According to DFT-LDA, CdMnTe2 in R3m (remark: not the ground state) has a largest local magnetic moment (spin contribution) of 4.716 μ_B. According to HSE06 hybrid DFT, Ag2GaIn2Sn3 in C222 (+2% isotropic strain within the (100) plane) (remark: doubtful: it relaxed to a cell whose proportions differ from the given one's by over 8%) has a mean density of states in a window of roughly ±0.2 eV centred on EF of 0.342 states/eV per atom, an energy relative to the unstrained structure of 4.015 meV per atom and an average in-plane normal stress (+ tensile, − compressive) of 1.506 GPa. At the RS-DDH+SOC level, ordered PbS0.25Se0.5Te0.25 in Cmmm (remark: doubtful: the gap is so narrow that the bands may be crossed or inverted) shows a calculated band-gap energy of 0.13 eV. According to HSE12s, N5Ta3 in Cmcm has a calculated band-gap energy of 2.29 eV. At the DFT (PBEsol) level, FeMgO2 in P4/mmm shows a mean density of states in a window of roughly ±0.4 eV centred on EF of 0.571 states/eV per atom, a DOS spin polarization near EF of -80.85 % and a largest local magnetic moment (spin contribution) of 3.493 μ_B. According to r2SCAN meta-GGA, ordered BeGe0.5Si0.5As2 in Ama2 has a directional harmonic mean hole mass ⟨1/mh*⟩⁻¹ of 0.225 m_e and a relative energy vs. I-4 ordering of 35.75 meV per atom. At the DFT (PBEsol) level, Au2KP in I-42d (-0.75% isotropic strain within the (001) plane) shows a directional harmonic mean hole mass ⟨1/mh*⟩⁻¹ of 0.165 m_e, an energy relative to the unstrained structure of 0.322 meV per atom and an average in-plane normal stress (+ tensile, − compressive) of -0.209 GPa. According to PET-MAD-S 1.6 (machine-learned potential), Zr2WAl2 in P4/mbm (remark: without LO-TO splitting) has a highest Γ-point phonon frequency of 443 cm-1. According to GFN1-xTB (tight binding), SSeW in P-3m1 has an average volume per atom of 17.9 Å^3/atom. At the SCAN+rVV10 level, ordered Zn0.5Hg0.5Te in P21/m shows an average volume per atom of 30.8 Å^3/atom. At the PET-MAD-S 1.6 (machine-learned potential) level, ordered Mg0.125Zn0.875S0.875Se0.125 in P3m1 shows a ΔHf of -1.06 eV per atom. According to HSE06+D3(BJ), C12H8O4S4 in C2221 (+2.4% biaxial strain in the (001) plane, other dimensions held) has a calculated direct band gap of 2.620 eV.